Computed values

DFT-LDA gives tetragonal Au3Ag2(110) (P4/m) (13.5-Å-thick slab) (remark: doubtful: it includes the strain energy of another functional's geometry) a surface energy of 1.77 J/m².
MACE-MPA-0 (machine-learned potential) predicts that tetragonal CsRbNa2Se2 (P4mm) has a volume of 33.1 Å³ per atom.
HSE predicts that a substitutional Se impurity at the S site (SeS) (next to 4 Bi) in monoclinic CsCuBi2S4 (P2_1/m) (substituted fraction x = 1/16) (remark: doubtful: the cells may differ in a second way, such as a distortion that only some of them made, so their differences needn't come from the stated change) has a lattice constant a of 4.136 Å, a lattice constant b of 14.42 Å, a lattice constant c of 7.442 Å and a change in volume per atom of 1.952 %.
GGA-PBEsol predicts that cubic MgSc2Ir(110) (Fm-3m) (11.7-Å-thick slab) has a density of states within about 0.2 eV of the Fermi level of 0.957 states/eV per atom.
r²SCAN predicts that orthorhombic TaV2Ge6(001) (C222) (19.8-Å-thick slab) has a magnetic moment of 0.21 μB per atom.
r2SCAN+rVV10 gives trigonal In7FeSe8 (P3m1) (close dopant pair) a net spin moment of the cell of 8 μB and a largest spin moment on one atom of 3.460 μB.
GGA-PBEsol gives a neutral Cl vacancy (site 1 of 2) in KYIn2Cl6 (R3) (30-atom cell) a net spin moment of the cell of 1 μB and a largest spin moment on one atom of 0.141 μB.
GGA-PBEsol predicts that tetragonal AcZnAsO(101) (P4/nmm) (7.6-Å-thick slab) has an electron affinity of 3.20 eV.
vdW-DF3-opt2 predicts that monoclinic HfSSe (Cm) has a calculated smallest direct gap of 0.725 eV.
HSE predicts that a neutral La antisite on the Ba site (LaBa) (site 2 of 2) in trigonal Ba3LaSn2O9 (P-3m1) (vs. pure elements, 30 atoms/cell) (remark: doubtful: it includes the strain energy of another functional's geometry) has a formation energy of -3.37 eV.
r²SCAN predicts that trigonal CsGeBiBr6(11-20) (P312) (3.6-Å-thick slab) has a surface energy of 0.14 J/m².
GGA-PBEsol gives Pb substituting for Ga (site 2 of 4) in In2Ga4P5As (P3m1) (1 in 16) (remark: doubtful: the moment doesn't fit the electron count, so bands are partly filled on this k-mesh) a net spin moment of the cell of 0.556 μB and a largest spin moment on one atom of 0.068 μB.
r2SCAN+SOC predicts that a substitutional Ag impurity at the Pd site (AgPd) (next to 8 Au and 4 Pd) in tetragonal Pd3Au4Bi (I4/mmm) (substituted fraction x = 1/15) has a density of states within about 0.4 eV of the Fermi level of 0.417 states/eV per atom.
GGA-PBEsol predicts that Lu3NiGa2InGe2 (Amm2) has a volume of 18.6 Å³ per atom.
GGA-PBEsol gives orthorhombic ordered In0.5Ga0.5As (Cmmm) a formation energy of -0.17 eV per atom.
GGA-PBEsol gives the (10-11) surface of Li2SrAg2P2 (R-3m) (3.7 Å film) an ionization energy of 3.22 eV.
r²SCAN gives a substitutional O impurity at the S site (OS) in NiAs-type titanium monosulfide (substituted fraction x = 1/18) a density of states within about 0.4 eV of the Fermi level of 0.614 states/eV per atom.
revPBE0 predicts that rhombohedral Pb2TiSnO6 (R3) has a calculated widest gap near the Fermi level of 4.404 eV and a calculated gap between filled and empty levels of 4.404 eV.
HSE gives the (11-20) surface of NbAuAl (P-6m2) (6.6 Å film) a density of states within about 0.2 eV of the Fermi level of 0.551 states/eV per atom.
GGA-PBEsol predicts that a substitutional Zn impurity at the Ga site (ZnGa) in monoclinic La6AuGa (C2/m) (substituted fraction x = 1/4) has a substitution energy of 0.52 eV.
HSE gives orthorhombic zinc oxide(001) (Pnma) (7.8-Å-thick slab) a surface energy of 0.51 J/m².
r²SCAN predicts that a substitutional As impurity at the Si site (AsSi) in hexagonal Ti4AuSiN2 (P-6m2) (substituted fraction x = 1/4) has a lattice constant a of 3.033 Å, a lattice constant c of 12.98 Å, a mean distance from the doped site to its 12 nearest neighbours of 2.835 Å and a change in volume per atom of 0.560 %.
rev-vdW-DF2 gives orthorhombic ordered Hf0.5Ti1.5Ga(110) (Pmc2_1) (9.5-Å-thick slab) a work function of 3.59 eV.
r²SCAN predicts that hexagonal MgGdAg(10-10) (P-62m) (13.2-Å-thick slab) (remark: not the ground state) has a surface energy of 1.12 J/m².